Calculated properties

We ran PBEsol on O3-CoLiO₂ (+2.4% equibiaxial strain in (0001), other strain components zero) (remark: doubtful) and found that its calculated smallest direct gap is 0.953 eV.
We ran PBEsol on cristobalite-type BPO₄ (+3% equibiaxial strain in (100), other strain components zero) and found that its calculated smallest direct gap is 7.110 eV.
We ran r2SCAN+D4 on brucite MgH2O2 (space group P-3m1) (at 3 GPa) and found that its calculated smallest direct gap is 5.604 eV.
When rock-salt CaTe (space group Fm-3m, cubic) (-3% equibiaxial strain in (111), other strain components zero) is calculated with HSE06, the calculated smallest direct gap is 3.278 eV.